Fr$_3$ICl$_2$ (space group P-3m1, no. 164) was studied in HSE06, where its computed band gap equals 4.5 eV.
Within HSE06, C$_{32}$H$_{26}$Mn$_2$N$_4$O$_{10}$ (space group P-1, no. 2) is found to have a computed band gap of 2.6 eV.
Within HSE06, RuTa$_2$Te$_4$ (space group P-1, no. 2) is found to have a computed band gap of 0.0 eV.
Ca$_2$Na$_2$CsF$_7$ (space group I4/mmm, no. 139) was studied in HSE06, where its computed band gap equals 8.8 eV.
Within HSE06, alpha-SrSiO$_3$ (space group C2/c, no. 15) is found to have a computed band gap of 6.4 eV.
vacancy-ordered double perovskite SnCs$_2$Cl$_6$ (space group Fm-3m, no. 225) was studied in r²SCAN+rVV10, where its computed band gap equals 3.1 eV. As measured, it has a band gap of 3.9 eV (vacancy-ordered double perovskite).
Pt2Zn4GaAl (space group P-6m2) was studied in r2SCAN, where its computed band gap equals 0.0 eV.
Co$_2$AgCs$_3$Cl$_8$ (space group P-3m1, no. 164) was studied in HSE06, where its computed band gap equals 4.1 eV.
Within r²SCAN+rVV10, ZrSe$_2$ (space group P-6m2, no. 187) is found to have a computed band gap of 0.2 eV. In experiments on ZrSe2 (1T, P-3m1), the band gap is 1.1 eV.
RaCu2O2 (space group I41/amd) was studied in HSE06, where its computed band gap equals 2.6 eV.
Within GW (G0W0 from r²SCAN), NaIO$_2$F$_2$ (space group Cmcm, no. 63) is found to have a computed band gap of 7.6 eV.
Within HSE06, YAgCs$_2$F$_6$ (space group Fm-3m, no. 225) is found to have a computed band gap of 5.3 eV.